Si–H bond rupture in aqueous medium with F⁻ as the etching species (SiGe represented by the cluster SiH(GeH3)(OH)–H), 3 further explicit waters, etchant at 1 mol/L, an alternative to the lowest path found, associative path | LC-ωPBE-D3(BJ)/SMD//B3LYP-D4 (remark: this method missed its lab check; rough, as a constrained structure stands in for a saddle) | Gibbs energy barrier at 25 °C (largest rise from the reactants or any minimum reached first) 96.4 kJ/mol
CoSi (cobalt monosilicide) (#198), (110)-oriented surface, B20 structure, 15.5 Å slab, relaxed in the 1×1 cell, cut between atomic planes 0.39 Å apart, with Si outermost on both sides | DFT (r2SCAN) (remark: r2SCAN probably overstates the clean faces' magnetism) | work function 5.03 eV [experiment: CoSi (P213): work function = 4.87 eV (polycrystal)]
4H-SiC (P63mc), Si on C's site next to interstitial O, on the quasi-cubic site of C, net spin 0 μB at charge +2 and 1 μB at charge +1, in a metastable form at charge +2 | DFT (r2SCAN) (remark: one charge is never the lowest (negative U); this method missed its lab check) | transition level above valence band (+2/+1) 0.98 eV | transition level below conduction band (+2/+1) 1.63 eV
an extra Ar atom in amorphous Ru50Ta50, mean over cells, without zero-point energy | RPBE on rescaled r2SCAN geometries (remark: not checked against measurements; a site's energy may be too low, if the glass itself settled; a most stable site has a host atom moved to another place, and a lower one may have been missed; a learned potential made the glass) | solution energy at the most stable site (per atom, from Ar gas) 6.48 eV
Pb2ZrTiO6 (R3m), Re on Zr's site | DFT (r2SCAN) (remark: the spin is unsure) | unpaired electrons (charge -3) 0.0 | local moment on the Re atom (charge +2, in its PAW sphere) 0.73 μB | local moment on the Re atom (charge +1, in its PAW sphere) 1.50 μB | local moment on the Re atom (charge 0, in its PAW sphere) 2.29 μB | local moment on the Re atom (charge -1, in its PAW sphere) 1.86 μB | local moment on the Re atom (charge -2, in its PAW sphere) 1.34 μB
Al3Hf (I4/mmm), 0.2 at.% excess Hf, D022 structure | r2SCAN + dilute-defect thermodynamics (remark: this method missed its lab check on diffusion in compounds) | effective activation energy at 300 °C of diffusion by the Al vacancy, formation plus migration (in the basal plane) 3.17 eV | effective activation energy at 300 °C of diffusion by the Hf vacancy, formation plus migration (in the basal plane) 5.86 eV | effective activation energy at 300 °C of diffusion by the Al antisite-vacancy pair, formation plus migration (in the basal plane) 8.99 eV | effective activation energy at 300 °C of diffusion by the Hf antisite-vacancy pair, formation plus migration (in the basal plane) 3.11 eV | effective activation energy at 300 °C of diffusion by the divacancy, formation plus migration (in the basal plane) 5.91 eV | effective activation energy at 300 °C of diffusion by the Al interstitial, formation plus migration (in the basal plane) 2.39 eV
amorphous SiO2 containing one OH for every six silicon atoms (simulated as Si36O75H6), reaction Si-O + CH3OH → Si-OCH3 + H-O of one molecule with one Si-O bond, at one 1.62 Å bond picked as typical, with the attacked Si bonded to 4 O, and the leaving O to 2 Si at an angle of 128° to the bond | r2SCAN+rVV10 (remark: the glass is a bond-switching model; the highest of 2 saddles; rough, as the saddle's unstable mode wasn't resolved; a higher saddle may lie on the way) | zero-point correction to the transition-state energy (relative to the free gas and the empty glass) 0.06 eV
Al(C2H5)2(hfac) adsorbed on Al/Cu-terminated θ-CuAl2(101), hfac: hexafluoroacetylacetonate | detailed balance with unit sticking on rev-vdW-DF2 (remark: this method missed its lab check on binding energies) | log10 of the desorption rate constant in s⁻¹ (200 °C) 1.0 | log10 of the desorption rate constant in s⁻¹ (300 °C) 4.4 | log10 of the desorption rate constant in s⁻¹ (400 °C) 6.7